First-principles data

DFT (r2SCAN) run on Si2N2O (Cmc21), vacancy of Si, charge -4 (remark: such values missed their lab check) finished: initial-state N 1s binding-energy shift from the perfect crystal (one atom 1.2 Å from the defect's centre) = -5.46 eV, initial-state O 1s binding-energy shift from the perfect crystal (one atom 1.9 Å from the defect's centre) = -2.89 eV, initial-state N 1s binding-energy shift from the perfect crystal (one atom 1.9 Å from the defect's centre) = -2.81 eV, initial-state O 1s binding-energy shift from the perfect crystal (one atom 2.1 Å from the defect's centre) = -2.83 eV, initial-state N 1s binding-energy shift from the perfect crystal (one atom 2.7 Å from the defect's centre) = -4.70 eV, initial-state N 1s binding-energy shift from the perfect crystal (one atom 3.1 Å from the defect's centre) = -4.52 eV
ωB97M-V/C-PCM//B3LYP-D4 run on the aqueous cleavage of the Si-O bond of Si(OSi(OH)3)F2-OSi(OH)3 (a cluster model of SiO2) by H3PO4, 3 further explicit waters, etchant at 1 mol/L, associative path (remark: this method missed its lab check; the change with temperature is unreliable) finished: log10 of the Eyring rate per bond in s⁻¹ (80 °C, 1 mol/L of etchant) = 3.6, log10 of the Eyring rate per bond in s⁻¹ (160 °C, 1 mol/L of etchant) = 3.2
r2SCAN+rVV10 run on a free-standing (210) film of 14 cation layers cut from rock salt (Fm-3m) MgO, bare (remark: not checked against measurements; rough) finished: energy of a triplet state above the singlet = 4.6 eV
rev-vdW-DF2//r2SCAN+rVV10 run on bare copper(111), reaction MoCl5 → MoCl5* (between the inhibitors) at a full inhibitor layer of acetic acid (bound by AcOH → C2H3O2* + ½ H2; 6.7 per nm²), less one molecule per cell,, in-plane cell area 1.48 nm² (remark: not checked against measurements; the inhibitors move aside, over an unknown barrier; the top may be a constrained point on the way into the layer) finished: transition-state energy (relative to the separated reactants) = -0.50 eV